crystal, space group, case, experiment, theory, calculated band gap [eV]
Pb4GeS2Se3, "R-3m, #166", under biaxial strain of -1.5% in the (11-20) plane, -, MVS, 0.26
alpha-AgSbS2, "C2/c, #15", initial space group Cc, band gap = 1.7 eV (miargyrite), DFT-PBEsol, 1.07